First-principles data

zincite (ZnO), S–S defect pair (S_O–S_O), charge +1, spin 1/2, about Cs symmetry, nucleus: Zn with 3 O at 1.93 to 1.94 Å and 1 S at 2.34 Å, 2.34 Å from the atom with the most spin, mean of 2 alike
functional: r²SCAN on HSE06 geometries
remark: this charge is never the stable one; the isotropic part lacks core polarization
isotropic hyperfine coupling constant of ⁶⁷Zn: -8.88 MHz
axial component (A∥ − A_iso)/2 of the ⁶⁷Zn hyperfine tensor: 4.19 MHz